Relaxed structures from a DFT study of B on Si's site at the C core of the basal 90° Shockley partial in SiC (P63mc)

They can include metastable forms and reference structures, such as a clean host or a free molecule. Learned potentials proposed many of the starting structures, and made any amorphous part.

The defect in the dipole's cell (BC448Si447, net moment 1 μB), relaxed in r2SCAN:
896
Lattice="19.5304 -20.1947 -1.4829 17.7455 20.1947 1.5496 0 0 12.3107" pbc="T T T"
C 7.012 -2.972 -0.067
Si 5.333 -2.254 -0.089
C 19.106 -17.969 -0.032
Si 20.905 -17.346 -0.03
C 20.987 -15.452 -0.008
C 15.691 -15.423 -0.014
Si 17.464 -14.8 -0.007
Si 22.78 -14.83 0
C 17.5 -12.906 0.014
C 22.817 -12.924 0.024
Si 15.737 -12.273 0.014
Si 21.043 -12.287 0.022
Si 26.394 -12.322 0.046
C 10.429 -10.413 0.026
C 15.735 -10.393 0.033
C 21.052 -10.391 0.04
Si 13.962 -9.774 0.034
Si 19.272 -9.759 0.04
Si 24.621 -9.751 0.049
C 8.648 -7.951 0.01
Si 10.419 -7.353 0.041
C 31.811 -5.317 0.027
Si 6.934 -4.848 -0.021
Si 28.178 -4.576 0.035
C 33.735 -2.811 -0.006
C 28.168 -2.602 0.001
Si 31.967 -2.149 -0.022
C 26.401 -10.402 0.051
C 13.938 -7.893 0.053
C 19.248 -7.862 0.059
C 24.615 -7.833 0.064
C 29.972 -7.827 0.051
Si 15.693 -7.252 0.06
Si 21.021 -7.23 0.065
Si 26.399 -7.18 0.065
C 10.411 -5.504 0.067
C 15.639 -5.367 0.084
C 20.965 -5.338 0.085
C 26.382 -5.257 0.079
Si 12.135 -4.81 0.082
Si 17.388 -4.724 0.087
Si 22.735 -4.693 0.093
C 12.085 -2.927 0.118
C 17.273 -2.831 0.109
C 22.618 -2.799 0.123
Si 15.478 -2.213 0.115
Si 20.79 -2.187 0.115
Si 26.224 -2.076 0.131
C 15.269 -0.327 0.132
C 20.574 -0.303 0.134
Si 18.769 0.325 0.121
Si 10.336 -2.372 0.179
Si 13.461 0.302 0.154
Si 24.046 0.369 0.193
C 25.841 -0.22 0.299
C 9.989 -0.518 0.588
C 8.38 -0.533 1.152
C 29.621 -0.195 1.302
C 2.935 -0.32 1.419
Si 4.767 0.289 1.379
B 10.988 0.324 1.445
Si 31.412 0.387 1.425
C 4.948 2.178 1.438
Si 6.793 2.753 1.447
Si 18.247 -17.332 1.509
C 23.662 -15.476 1.534
C 18.33 -15.44 1.529
Si 14.834 -14.775 1.529
Si 20.113 -14.812 1.534
C 14.858 -12.891 1.55
Si 7.766 -7.351 1.542
C 7.779 -5.496 1.527
C 4.434 -2.878 1.457
C 30.998 -2.759 1.53
Si 7.899 -2.377 1.453
Si 2.712 -2.215 1.458
Si 34.669 -2.185 1.527
Si 29.208 -2.051 1.5
C 34.881 -0.291 1.49
Si 36.685 0.333 1.504
C 31.588 2.276 1.498
Si 33.362 2.883 1.512
Si 28.168 3.021 1.525
C 6.83 4.663 1.498
C 28.18 4.87 1.541
Si 29.95 5.453 1.539
C 12.207 9.776 1.548
Si 10.43 10.436 1.542
Si 15.777 10.408 1.55
C 15.799 12.31 1.53
C 21.1 12.284 1.537
Si 17.584 12.932 1.529
Si 22.872 12.888 1.54
Si 12.241 12.974 1.528
C 17.643 14.825 1.509
C 22.908 14.765 1.519
Si 14.098 15.485 1.504
Si 19.433 15.452 1.506
C 19.553 17.349 1.477
Si 17.81 17.996 1.475
C 25.491 -12.953 1.576
C 20.152 -12.913 1.556
Si 13.092 -12.269 1.551
Si 18.384 -12.281 1.556
Si 23.716 -12.299 1.568
C 13.088 -10.402 1.568
C 18.388 -10.392 1.575
C 23.727 -10.392 1.583
Si 11.313 -9.803 1.568
Si 16.612 -9.761 1.576
Si 21.943 -9.756 1.583
Si 27.293 -9.752 1.593
C 11.3 -7.94 1.58
C 16.585 -7.87 1.595
C 21.927 -7.851 1.6
C 27.296 -7.822 1.6
Si 13.049 -7.288 1.594
Si 18.35 -7.24 1.601
Si 23.706 -7.211 1.606
Si 29.079 -7.173 1.588
C 13.01 -5.411 1.62
C 18.291 -5.352 1.622
C 23.664 -5.311 1.626
C 29.091 -5.237 1.576
Si 9.539 -4.914 1.605
Si 14.74 -4.737 1.624
Si 20.05 -4.712 1.628
Si 30.923 -4.66 1.563
Si 25.444 -4.647 1.629
Si 18.12 -2.198 1.65
C 10.588 1.954 1.603
C 15.942 2.208 1.638
C 21.25 2.23 1.642
C 26.432 2.39 1.637
Si 12.324 2.763 1.627
Si 17.705 2.84 1.632
Si 22.988 2.877 1.643
C 12.245 4.668 1.592
C 17.619 4.729 1.606
C 22.923 4.761 1.609
Si 8.639 5.269 1.557
Si 14.027 5.332 1.595
Si 19.383 5.366 1.604
Si 24.665 5.431 1.596
C 8.641 7.207 1.552
C 13.995 7.24 1.574
C 19.342 7.259 1.582
C 24.644 7.301 1.578
C 29.955 7.322 1.559
Si 12.206 7.862 1.565
Si 17.561 7.882 1.577
Si 22.87 7.895 1.58
Si 28.181 7.923 1.563
C 17.551 9.772 1.557
C 22.857 9.767 1.564
Si 21.089 10.397 1.557
Si 26.398 10.381 1.568
C 9.554 -3.085 1.663
C 14.629 -2.838 1.65
C 19.929 -2.819 1.651
C 25.349 -2.746 1.667
Si 12.838 -2.215 1.655
Si 23.484 -2.157 1.666
C 12.513 -0.304 1.675
C 17.916 -0.313 1.662
C 23.217 -0.279 1.718
Si 16.102 0.315 1.669
Si 21.417 0.339 1.677
Si 26.624 0.544 1.881
Si 7.507 0.188 2.781
Si 28.833 0.549 2.806
C 5.622 -0.369 2.89
C 19.106 -17.97 3.045
Si 20.905 -17.347 3.047
Si 6.931 -4.859 3.049
C 7.007 -2.987 2.999
Si 5.329 -2.26 2.984
C 32.238 -0.262 2.978
Si 2.075 0.319 2.965
Si 34.037 0.35 3.023
C 7.707 2.079 2.978
C 2.246 2.211 2.987
C 34.207 2.24 3.049
C 29.01 2.395 3.042
Si 4.063 2.821 2.983
Si 30.769 2.944 3.045
Si 5.937 5.324 3.035
C 14.974 14.841 3.046
C 20.287 14.806 3.05
Si 22.068 15.421 3.048
Si 16.777 15.465 3.043
C 16.894 17.363 3.018
C 20.987 -15.452 3.07
C 15.691 -15.423 3.064
Si 17.464 -14.8 3.07
Si 22.781 -14.83 3.076
C 17.5 -12.906 3.091
C 22.817 -12.924 3.101
Si 15.737 -12.273 3.092
Si 21.043 -12.287 3.099
Si 26.395 -12.324 3.121
C 10.429 -10.413 3.103
C 15.735 -10.392 3.11
C 21.052 -10.391 3.117
C 26.402 -10.403 3.128
Si 13.962 -9.773 3.111
Si 19.272 -9.759 3.118
Si 24.621 -9.752 3.126
C 8.646 -7.95 3.088
C 13.937 -7.893 3.129
C 19.248 -7.862 3.136
C 24.616 -7.833 3.141
C 29.972 -7.827 3.128
Si 10.418 -7.351 3.118
Si 15.692 -7.251 3.135
Si 21.021 -7.23 3.142
Si 26.399 -7.18 3.143
C 10.406 -5.501 3.144
C 31.811 -5.317 3.105
Si 28.178 -4.576 3.113
C 33.735 -2.811 3.072
C 28.168 -2.602 3.078
Si 31.967 -2.149 3.055
Si 9.589 2.61 3.099
C 9.549 4.58 3.095
C 14.94 4.714 3.141
C 20.278 4.738 3.148
C 25.547 4.832 3.135
C 30.814 4.818 3.072
Si 11.327 5.286 3.121
Si 16.714 5.356 3.14
Si 22.033 5.382 3.144
Si 27.302 5.467 3.091
C 11.314 7.213 3.104
C 16.674 7.254 3.118
C 21.997 7.268 3.122
C 27.296 7.328 3.101
Si 9.535 7.858 3.09
Si 14.887 7.873 3.111
Si 20.221 7.884 3.118
Si 25.521 7.913 3.113
C 9.538 9.783 3.081
C 14.883 9.773 3.091
C 20.208 9.768 3.099
C 25.511 9.774 3.108
Si 13.105 10.416 3.085
Si 18.439 10.404 3.092
Si 23.738 10.386 3.101
C 13.126 12.328 3.069
C 18.457 12.3 3.071
C 23.739 12.259 3.084
Si 14.919 12.945 3.066
Si 20.233 12.918 3.071
C 15.636 -5.365 3.157
C 20.965 -5.338 3.163
C 26.382 -5.258 3.157
Si 12.123 -4.791 3.156
Si 17.385 -4.722 3.163
Si 22.735 -4.693 3.171
C 12.048 -2.887 3.194
C 17.264 -2.829 3.184
C 22.617 -2.799 3.2
Si 10.267 -2.378 3.228
Si 15.463 -2.208 3.19
Si 20.789 -2.186 3.193
Si 26.224 -2.076 3.208
C 15.218 -0.325 3.204
C 20.573 -0.302 3.211
Si 13.373 0.305 3.224
Si 18.766 0.325 3.199
C 13.251 2.188 3.187
C 18.607 2.217 3.176
C 23.868 2.26 3.188
Si 15.024 2.823 3.173
Si 20.359 2.852 3.175
Si 25.571 2.97 3.174
Si 24.047 0.369 3.27
C 25.841 -0.22 3.377
C 9.669 -0.669 3.797
C 8.215 -0.604 4.289
C 29.622 -0.195 4.38
C 4.434 -2.88 4.537
Si 2.711 -2.216 4.536
C 2.931 -0.321 4.497
Si 4.759 0.286 4.457
Si 31.412 0.387 4.503
C 4.947 2.176 4.513
Si 6.792 2.756 4.522
C 18.008 19.891 4.525
Si 18.248 -17.332 4.586
C 23.663 -15.475 4.611
C 18.331 -15.44 4.606
Si 14.834 -14.775 4.606
Si 20.113 -14.813 4.612
C 14.858 -12.891 4.627
C 20.152 -12.913 4.634
Si 13.092 -12.269 4.629
Si 18.384 -12.281 4.634
Si 23.716 -12.298 4.645
C 13.087 -10.402 4.645
Si 11.313 -9.803 4.645
Si 7.763 -7.353 4.621
C 7.771 -5.498 4.609
Si 30.923 -4.66 4.641
C 30.998 -2.759 4.607
Si 7.84 -2.436 4.559
Si 34.669 -2.185 4.605
Si 29.208 -2.051 4.577
C 34.881 -0.291 4.568
Si 36.685 0.333 4.581
C 31.588 2.276 4.576
Si 33.362 2.883 4.59
Si 28.168 3.021 4.602
C 6.829 4.665 4.571
C 28.18 4.87 4.618
Si 8.64 5.261 4.623
Si 29.95 5.453 4.617
C 8.643 7.203 4.624
C 29.955 7.322 4.637
Si 12.206 7.861 4.642
Si 28.181 7.923 4.641
C 12.207 9.776 4.625
C 17.551 9.772 4.634
C 22.856 9.766 4.642
Si 10.43 10.435 4.619
Si 15.777 10.408 4.627
Si 21.089 10.396 4.635
Si 26.397 10.381 4.646
C 15.799 12.31 4.608
C 21.098 12.282 4.615
Si 17.583 12.932 4.606
Si 22.869 12.885 4.617
Si 12.241 12.974 4.605
C 17.643 14.824 4.586
C 22.905 14.761 4.596
Si 14.098 15.485 4.582
Si 19.433 15.451 4.583
C 19.553 17.348 4.554
Si 17.81 17.995 4.552
C 25.492 -12.951 4.653
C 18.388 -10.392 4.652
C 23.726 -10.392 4.661
Si 16.612 -9.76 4.653
Si 21.943 -9.756 4.66
Si 27.292 -9.751 4.67
C 11.299 -7.94 4.657
C 16.585 -7.87 4.671
C 21.927 -7.851 4.678
C 27.296 -7.821 4.678
Si 13.048 -7.286 4.667
Si 18.349 -7.24 4.677
Si 23.706 -7.211 4.683
Si 29.079 -7.172 4.666
C 13.008 -5.408 4.69
C 18.29 -5.351 4.698
C 23.664 -5.311 4.703
C 29.092 -5.237 4.654
Si 9.536 -4.923 4.688
Si 14.743 -4.742 4.7
Si 20.049 -4.712 4.705
Si 25.444 -4.646 4.707
C 14.634 -2.849 4.727
C 19.927 -2.819 4.727
C 25.349 -2.746 4.744
Si 12.846 -2.245 4.745
Si 18.116 -2.198 4.724
Si 23.484 -2.157 4.743
C 17.906 -0.313 4.734
Si 16.086 0.312 4.738
C 10.518 2.089 4.719
C 15.939 2.205 4.716
C 21.251 2.23 4.719
C 26.432 2.39 4.714
Si 12.31 2.778 4.713
Si 17.702 2.838 4.71
Si 22.989 2.877 4.72
C 12.242 4.675 4.675
C 17.617 4.727 4.684
C 22.923 4.761 4.687
Si 14.025 5.334 4.674
Si 19.382 5.366 4.682
Si 24.665 5.431 4.673
C 13.995 7.241 4.652
C 19.341 7.258 4.66
C 24.644 7.301 4.656
Si 17.561 7.881 4.654
Si 22.87 7.894 4.657
C 9.532 -3.096 4.759
C 12.543 -0.365 4.806
C 23.217 -0.279 4.795
Si 21.417 0.339 4.754
Si 10.691 0.216 4.987
Si 26.624 0.544 4.959
Si 7.448 0.194 5.875
Si 28.833 0.549 5.883
C 5.596 -0.367 5.983
Si 2.074 0.319 6.045
C 19.106 -17.97 6.123
Si 20.905 -17.347 6.125
C 20.988 -15.452 6.147
C 15.691 -15.423 6.141
Si 17.465 -14.8 6.148
Si 6.924 -4.868 6.14
C 6.985 -3.003 6.107
C 33.735 -2.811 6.149
Si 5.317 -2.261 6.074
Si 31.967 -2.149 6.133
C 32.238 -0.262 6.055
Si 34.037 0.35 6.101
C 7.683 2.096 6.059
C 2.245 2.211 6.064
C 34.207 2.24 6.127
C 29.01 2.395 6.119
Si 4.062 2.822 6.06
Si 30.769 2.944 6.122
Si 5.938 5.326 6.112
C 13.126 12.328 6.146
C 18.456 12.299 6.149
Si 14.919 12.945 6.143
Si 20.232 12.917 6.149
C 14.974 14.841 6.124
C 20.286 14.805 6.128
Si 22.067 15.417 6.127
Si 16.777 15.465 6.121
C 16.894 17.363 6.096
Si 22.781 -14.83 6.154
C 17.5 -12.906 6.169
C 22.818 -12.924 6.179
Si 15.737 -12.273 6.17
Si 21.044 -12.287 6.177
Si 26.391 -12.318 6.2
C 10.429 -10.413 6.181
C 15.735 -10.392 6.187
C 21.052 -10.391 6.195
C 26.4 -10.4 6.206
Si 13.961 -9.773 6.187
Si 19.272 -9.759 6.195
Si 24.62 -9.75 6.204
C 8.646 -7.952 6.166
C 13.936 -7.892 6.204
C 19.248 -7.862 6.213
C 24.615 -7.832 6.219
C 29.972 -7.827 6.206
Si 10.418 -7.356 6.198
Si 15.692 -7.253 6.213
Si 21.021 -7.23 6.219
Si 26.399 -7.179 6.22
C 10.408 -5.508 6.224
C 15.638 -5.369 6.234
C 20.965 -5.338 6.239
C 26.382 -5.257 6.235
C 31.811 -5.317 6.183
Si 12.131 -4.81 6.238
Si 17.386 -4.724 6.24
Si 22.735 -4.693 6.248
Si 28.178 -4.576 6.191
C 28.168 -2.602 6.156
Si 9.543 2.688 6.214
Si 15.021 2.821 6.25
C 9.532 4.62 6.191
C 14.939 4.712 6.219
C 20.278 4.738 6.225
C 25.547 4.832 6.213
C 30.814 4.818 6.15
Si 11.324 5.296 6.204
Si 16.713 5.355 6.217
Si 22.033 5.381 6.221
Si 27.302 5.467 6.168
C 11.313 7.218 6.184
C 16.673 7.253 6.196
C 21.997 7.267 6.199
C 27.296 7.328 6.178
Si 9.533 7.858 6.166
Si 14.887 7.874 6.189
Si 20.221 7.883 6.195
Si 25.521 7.913 6.191
C 9.537 9.783 6.157
C 14.883 9.773 6.169
C 20.207 9.767 6.177
C 25.511 9.773 6.186
Si 13.105 10.416 6.162
Si 18.438 10.404 6.17
Si 23.737 10.384 6.179
C 23.736 12.256 6.162
C 12.069 -2.923 6.279
C 17.268 -2.831 6.261
C 22.617 -2.799 6.277
Si 10.302 -2.401 6.319
Si 15.47 -2.214 6.267
Si 20.789 -2.186 6.269
Si 26.224 -2.076 6.286
C 15.24 -0.33 6.288
C 20.571 -0.303 6.286
Si 13.413 0.285 6.327
Si 18.764 0.324 6.272
Si 24.047 0.369 6.348
C 13.246 2.176 6.263
C 18.607 2.216 6.252
C 23.868 2.26 6.265
Si 20.359 2.851 6.252
Si 25.571 2.97 6.251
C 25.841 -0.22 6.454
C 9.876 -0.569 6.648
C 8.299 -0.563 7.293
C 29.621 -0.194 7.458
Si 4.749 0.29 7.541
C 4.427 -2.88 7.622
Si 7.881 -2.398 7.618
Si 2.707 -2.215 7.618
C 2.925 -0.32 7.58
C 34.881 -0.291 7.646
Si 31.412 0.387 7.58
C 4.939 2.181 7.595
Si 6.78 2.765 7.604
C 19.552 17.348 7.632
Si 17.809 17.995 7.63
C 18.007 19.891 7.603
Si 18.247 -17.332 7.664
C 23.661 -15.474 7.691
C 18.331 -15.44 7.684
Si 14.835 -14.775 7.684
Si 20.113 -14.812 7.689
C 14.858 -12.891 7.705
C 20.153 -12.913 7.711
C 25.491 -12.948 7.733
Si 13.092 -12.269 7.706
Si 18.384 -12.281 7.711
Si 23.715 -12.297 7.724
C 13.088 -10.402 7.723
C 18.388 -10.392 7.73
C 23.726 -10.391 7.739
Si 11.313 -9.804 7.724
Si 16.613 -9.761 7.73
Si 21.942 -9.755 7.738
Si 27.292 -9.75 7.749
C 11.3 -7.942 7.737
C 16.585 -7.871 7.749
Si 7.765 -7.353 7.701
Si 13.05 -7.292 7.747
Si 29.079 -7.172 7.744
C 7.777 -5.5 7.689
C 29.092 -5.237 7.731
Si 30.923 -4.66 7.718
C 30.998 -2.759 7.685
Si 34.669 -2.185 7.683
Si 29.208 -2.051 7.655
Si 36.685 0.333 7.66
C 31.588 2.276 7.653
Si 33.362 2.883 7.668
Si 28.168 3.021 7.68
C 6.824 4.673 7.653
C 28.18 4.87 7.696
Si 8.63 5.284 7.712
Si 29.95 5.453 7.694
C 8.639 7.216 7.707
C 13.994 7.241 7.73
C 19.341 7.258 7.737
C 24.644 7.301 7.734
C 29.955 7.322 7.714
Si 12.206 7.865 7.721
Si 17.561 7.881 7.732
Si 22.87 7.894 7.735
Si 28.181 7.923 7.719
C 12.207 9.778 7.703
C 17.551 9.772 7.712
C 22.856 9.765 7.72
Si 10.429 10.435 7.696
Si 15.777 10.408 7.705
Si 21.088 10.395 7.713
Si 26.397 10.38 7.724
C 15.799 12.31 7.686
C 21.096 12.28 7.693
Si 17.583 12.932 7.684
Si 22.867 12.881 7.696
Si 12.241 12.974 7.683
C 17.642 14.824 7.664
C 22.899 14.755 7.676
Si 14.098 15.485 7.659
Si 19.433 15.451 7.662
C 21.927 -7.851 7.755
C 27.295 -7.821 7.756
Si 18.349 -7.24 7.755
Si 23.706 -7.211 7.761
C 13.014 -5.418 7.772
C 18.291 -5.352 7.775
C 23.663 -5.311 7.781
Si 9.538 -4.917 7.765
Si 14.747 -4.747 7.779
Si 20.05 -4.713 7.782
Si 25.444 -4.646 7.785
C 9.551 -3.087 7.835
C 14.645 -2.854 7.807
C 19.93 -2.82 7.805
C 25.349 -2.746 7.822
Si 12.861 -2.255 7.826
Si 18.121 -2.199 7.801
Si 23.484 -2.157 7.821
C 17.916 -0.314 7.812
Si 16.104 0.312 7.818
Si 21.417 0.338 7.83
C 10.515 2.088 7.8
C 15.941 2.205 7.792
C 21.251 2.23 7.796
C 26.432 2.39 7.792
Si 12.308 2.774 7.792
Si 17.704 2.839 7.786
Si 22.989 2.877 7.797
C 12.241 4.675 7.752
C 17.618 4.728 7.761
C 22.923 4.761 7.764
Si 14.025 5.334 7.752
Si 19.382 5.366 7.759
Si 24.666 5.431 7.751
C 12.576 -0.371 7.901
C 23.217 -0.279 7.872
Si 26.624 0.544 8.037
Si 10.708 0.193 8.063
Si 7.493 0.206 8.933
C 5.621 -0.362 9.049
Si 28.833 0.549 8.961
Si 5.33 -2.255 9.145
C 32.238 -0.262 9.133
Si 2.073 0.32 9.126
C 7.691 2.104 9.133
C 2.244 2.212 9.144
Si 4.059 2.824 9.141
C 19.105 -17.969 9.202
Si 20.904 -17.346 9.204
C 20.987 -15.451 9.226
C 15.691 -15.423 9.219
Si 17.465 -14.8 9.226
Si 22.78 -14.829 9.233
C 17.5 -12.906 9.247
Si 15.737 -12.273 9.247
C 8.647 -7.951 9.245
Si 6.933 -4.853 9.213
C 7.008 -2.98 9.17
C 33.735 -2.811 9.227
C 28.168 -2.602 9.234
Si 31.967 -2.149 9.211
Si 34.037 0.35 9.179
C 34.207 2.24 9.205
C 29.01 2.395 9.197
Si 30.769 2.945 9.2
C 30.814 4.818 9.228
Si 5.935 5.329 9.193
Si 27.302 5.467 9.246
Si 9.533 7.862 9.247
C 9.537 9.786 9.237
C 14.883 9.774 9.247
Si 13.105 10.417 9.24
Si 18.438 10.404 9.248
C 13.126 12.329 9.224
C 18.456 12.299 9.227
C 23.737 12.257 9.24
Si 14.919 12.945 9.221
Si 20.232 12.917 9.227
C 14.974 14.841 9.202
C 20.285 14.805 9.206
Si 22.065 15.418 9.207
Si 16.777 15.465 9.199
C 16.894 17.363 9.174
C 22.817 -12.923 9.257
Si 21.043 -12.287 9.255
Si 26.392 -12.319 9.279
C 10.429 -10.414 9.259
C 15.736 -10.393 9.266
C 21.052 -10.391 9.273
C 26.4 -10.4 9.284
Si 13.962 -9.775 9.266
Si 19.272 -9.759 9.273
Si 24.62 -9.75 9.282
C 13.939 -7.895 9.284
C 19.248 -7.862 9.291
C 24.615 -7.832 9.297
C 29.972 -7.826 9.284
Si 10.418 -7.352 9.276
Si 15.694 -7.255 9.291
Si 21.021 -7.23 9.297
Si 26.399 -7.179 9.298
C 10.409 -5.501 9.304
C 15.641 -5.371 9.314
C 20.965 -5.338 9.318
C 26.382 -5.257 9.312
C 31.811 -5.317 9.26
Si 12.136 -4.813 9.316
Si 17.389 -4.725 9.319
Si 22.735 -4.693 9.326
Si 28.178 -4.576 9.268
C 17.275 -2.832 9.34
Si 15.481 -2.215 9.346
Si 20.79 -2.187 9.347
C 13.254 2.176 9.338
C 18.609 2.216 9.328
C 23.868 2.26 9.343
Si 9.551 2.695 9.29
Si 15.027 2.823 9.326
Si 20.36 2.852 9.329
Si 25.571 2.97 9.329
C 9.533 4.626 9.269
C 14.941 4.714 9.296
C 20.279 4.738 9.303
C 25.547 4.832 9.291
Si 11.325 5.299 9.281
Si 16.714 5.356 9.295
Si 22.033 5.382 9.299
C 11.313 7.221 9.261
C 16.674 7.254 9.273
C 21.998 7.267 9.277
C 27.296 7.328 9.256
Si 14.887 7.875 9.266
Si 20.222 7.884 9.273
Si 25.521 7.913 9.269
C 20.207 9.767 9.255
C 25.511 9.773 9.264
Si 23.737 10.385 9.257
C 12.081 -2.928 9.359
C 22.618 -2.799 9.355
Si 10.317 -2.405 9.4
Si 26.223 -2.076 9.364
C 15.261 -0.329 9.368
C 20.575 -0.303 9.365
Si 13.44 0.285 9.404
Si 18.77 0.324 9.35
Si 24.046 0.369 9.425
C 25.84 -0.22 9.532
C 9.9 -0.573 9.712
C 8.32 -0.553 10.367
C 29.621 -0.195 10.535
Si 4.77 0.29 10.617
Si 18.247 -17.332 10.742
C 4.436 -2.876 10.694
Si 7.89 -2.386 10.693
Si 2.712 -2.214 10.693
Si 29.208 -2.051 10.733
C 2.937 -0.319 10.656
C 34.88 -0.291 10.724
Si 36.684 0.334 10.738
Si 31.412 0.387 10.658
C 4.945 2.181 10.672
C 31.588 2.276 10.731
Si 6.787 2.763 10.681
Si 33.362 2.883 10.745
C 6.826 4.671 10.731
C 17.642 14.824 10.742
Si 14.098 15.485 10.737
Si 19.432 15.451 10.74
C 19.551 17.348 10.713
Si 17.808 17.996 10.709
C 18.007 19.892 10.683
C 23.662 -15.475 10.769
C 18.33 -15.44 10.762
Si 14.834 -14.775 10.761
Si 20.113 -14.812 10.768
C 25.492 -12.952 10.811
C 14.858 -12.892 10.783
C 20.152 -12.913 10.789
Si 13.093 -12.269 10.784
Si 18.384 -12.281 10.789
Si 23.715 -12.298 10.802
C 13.088 -10.402 10.801
C 18.388 -10.392 10.808
C 23.726 -10.392 10.816
Si 11.313 -9.804 10.8
Si 16.613 -9.761 10.809
Si 21.943 -9.756 10.816
Si 27.292 -9.75 10.827
C 11.301 -7.942 10.813
C 16.585 -7.871 10.828
C 21.927 -7.851 10.833
C 27.296 -7.821 10.833
Si 7.767 -7.347 10.777
Si 13.052 -7.293 10.825
Si 18.35 -7.24 10.834
Si 23.706 -7.211 10.839
Si 29.079 -7.172 10.822
C 7.78 -5.489 10.765
C 29.091 -5.237 10.809
Si 9.542 -4.904 10.847
Si 30.923 -4.66 10.796
C 30.998 -2.759 10.763
Si 34.668 -2.185 10.761
Si 28.168 3.021 10.758
C 12.245 4.678 10.827
C 17.62 4.729 10.838
C 22.923 4.761 10.842
C 28.18 4.87 10.774
Si 8.634 5.279 10.794
Si 14.028 5.337 10.829
Si 19.384 5.367 10.837
Si 24.665 5.431 10.829
Si 29.95 5.453 10.772
C 8.64 7.213 10.787
C 13.996 7.243 10.807
C 19.342 7.259 10.815
C 24.644 7.301 10.811
C 29.955 7.322 10.792
Si 12.207 7.864 10.799
Si 17.561 7.882 10.809
Si 22.87 7.894 10.813
Si 28.181 7.923 10.796
C 12.207 9.778 10.782
C 17.551 9.772 10.79
C 22.857 9.766 10.798
Si 10.43 10.436 10.775
Si 15.777 10.408 10.783
Si 21.089 10.397 10.791
Si 26.398 10.381 10.802
C 15.799 12.31 10.763
C 21.099 12.283 10.77
Si 17.583 12.932 10.762
Si 22.87 12.886 10.773
Si 12.241 12.974 10.761
C 22.907 14.762 10.753
C 13.016 -5.419 10.85
C 18.291 -5.352 10.855
C 23.663 -5.311 10.859
Si 14.75 -4.747 10.857
Si 20.051 -4.713 10.861
Si 25.444 -4.646 10.862
C 9.56 -3.069 10.921
C 14.652 -2.855 10.884
C 19.931 -2.82 10.884
C 25.349 -2.746 10.9
Si 12.872 -2.255 10.901
Si 18.123 -2.2 10.881
Si 23.484 -2.157 10.899
C 17.924 -0.314 10.891
Si 16.116 0.314 10.896
Si 21.417 0.338 10.909
C 10.528 2.089 10.865
C 15.949 2.207 10.867
C 21.25 2.23 10.874
C 26.432 2.39 10.87
Si 12.319 2.78 10.864
Si 17.708 2.841 10.863
Si 22.988 2.876 10.875
C 12.602 -0.369 10.968
C 23.217 -0.279 10.95
Si 10.749 0.199 11.118
Si 26.623 0.544 11.114
Si 7.525 0.205 12.022
Si 28.833 0.549 12.039
C 5.64 -0.363 12.13
C 32.237 -0.262 12.211
Si 2.076 0.32 12.2
C 7.7 2.101 12.208
C 2.245 2.212 12.221
Si 4.062 2.823 12.218
Si 34.036 0.35 12.257
C 34.207 2.24 12.282
C 29.01 2.395 12.275
Si 30.769 2.944 12.278
C 9.541 4.61 12.349
C 30.814 4.818 12.305
Si 5.937 5.325 12.272
Si 27.302 5.467 12.324
C 11.314 7.218 12.339
C 27.296 7.328 12.334
Si 9.534 7.86 12.326
Si 14.888 7.874 12.344
Si 25.521 7.913 12.347
C 9.538 9.785 12.315
C 14.883 9.773 12.325
C 20.208 9.768 12.332
C 25.511 9.773 12.341
Si 13.105 10.416 12.318
Si 18.439 10.405 12.325
Si 23.738 10.387 12.334
C 13.126 12.328 12.302
C 18.457 12.3 12.305
C 23.74 12.26 12.317
Si 14.919 12.945 12.299
Si 20.233 12.918 12.305
C 14.974 14.841 12.28
C 20.288 14.807 12.283
Si 22.069 15.422 12.283
Si 16.776 15.465 12.277
C 16.893 17.363 12.252
C 13.272 2.187 12.405
C 18.608 2.217 12.408
C 23.868 2.26 12.421
Si 9.569 2.668 12.37
Si 15.035 2.829 12.4
Si 20.359 2.852 12.408
Si 25.571 2.97 12.407
C 14.945 4.718 12.373
C 20.279 4.738 12.381
C 25.547 4.832 12.368
Si 11.328 5.294 12.359
Si 16.717 5.359 12.372
Si 22.033 5.382 12.377
C 16.675 7.256 12.351
C 21.998 7.268 12.355
Si 20.222 7.884 12.351
C 18.008 19.892 13.759
